Simulation summary

* La2Se3 (lanthanum(III) selenide) (#62): HSE06 computed electronic band gap 1.32 eV [lab value: La2Se3 (I-43d): band gap = 2.3 eV]
* Li12Ca6PbSi5S24 (#16): r²SCAN+rVV10 net magnetization 0.00 μB/atom
* GdBeGe (#194): r²SCAN cell volume per atom 18.5 Å³ per atom
* Fe5Co6Al (Immm): r²SCAN cell volume per atom 11.4 Å³ per atom
* Ba2GeSi (Amm2), (001) surface: r²SCAN+rVV10 γ_surf 0.40 J/m2
* (0001)-oriented AgCdBr3 surface (#148): r²SCAN γ_surf 0.02 J/m2
* K3NaSn2O6 (#12): HSE06 computed minimum direct energy gap 4.50 eV, computed SOC-corrected band gap 4.34 eV, mass per unit volume 4.62 g/cc, energy relative to competing phases -7 meV atom⁻¹
* YZn12 (#139): r²SCAN net magnetization 0.00 μB/atom
* Rb2SbH (#107): r²SCAN+rVV10 mass per unit volume 2.97 g/cc, energy relative to competing phases 3 meV atom⁻¹, cohesive energy (E_coh) 2.11 eV atom⁻¹
* Ti3Al2Si4 (#44): r²SCAN cell volume per atom 14.7 Å³ per atom
* La2GaAl3 (#166): r²SCAN computed electronic band gap 0.00 eV
* KNaPbPt2Ir4B7N7Te12 (#143): HSE06 computed minimum direct energy gap 0.38 eV
* Li4Sr4Sb3As (#6), gap: HSE06, wavelength: 589, thickness: 500: an independent-particle absorption spectrum (r²SCAN, shifted to HSE06's gap) computed absorption onset offset E_onset − E_g 0.55 eV, refractive index at 589 nm 3.55, refractive-index anisotropy at 589 nm 0.106
* TiO2 (titanium dioxide) (#139), (001) facet, on: cation: r²SCAN+U adsorption energy for H2O bound to a cationic metal or metalloid centre -0.66 eV, adsorption energy for NH3 bound to a cationic metal or metalloid centre -0.88 eV, H2O adsorption energy minus NH3 adsorption energy on a metal/metalloid cation 0.22 eV
* Co3ZnN (Pm-3m), (111) surface: r²SCAN γ_surf 1.83 J/m2
* YAlN2 (#62): HSE06 computed electronic band gap 1.94 eV
* Mn2TiN3 (#164): r²SCAN cell volume per atom 9.6 Å³ per atom
* Rh2Cu2Zn2Ge (I4/mmm): r²SCAN+rVV10 bulk modulus K 183 GPa
* BaCHF2 (#147): r²SCAN+rVV10 cell volume per atom 14.4 Å³ per atom
* (001)-oriented CaAcSi2 surface (#38): r²SCAN γ_surf 0.60 J/m2
* Ca2MgFe(CO3)4 (#2): r²SCAN+U cell volume per atom 10.8 Å³ per atom
* Pb2ScHf6N6 (#166): r²SCAN cell volume per atom 14.9 Å³ per atom
* ZrAg3 (#139): r²SCAN cell volume per atom 18.4 Å³ per atom
* (111)-oriented Zr2Ni2H5 surface (#38), NSP calculation: r²SCAN γ_surf 1.50 J/m2
* NdAlF6 (#148): r²SCAN ΔE_f -4.08 eV atom⁻¹
* Na3Sr2TaO6 (#12): r²SCAN modulus of elasticity in shear 40 GPa, Young's modulus E 102 GPa
* (111)-oriented TaNi2Pt surface (#139), NSP calculation: r²SCAN E_vac − E_F 4.60 eV
* NaCuO2 (sodium cuprate(III)) (#12), (100) facet: r²SCAN+U+rVV10 γ_surf 0.34 J/m2
* BeInI3 (Pmma): r²SCAN+rVV10 ΔE_f -0.55 eV atom⁻¹
* Ir2Si (R-3m): r²SCAN ΔE_f -0.19 eV atom⁻¹
* Fe9Al (#123): r²SCAN site magnetic moment (max.) 2.84 μB, volume magnetization μ_0M 2.28 T, magnitude of the spin polarisation P at the Fermi energy 48 %, magnetic energy difference ΔE = E_other − E_FM (lowest-energy other order) 8 meV per magnetic atom
* Ba4Cu5Ag (#38): PBEsol cell volume per atom 27.3 Å³ per atom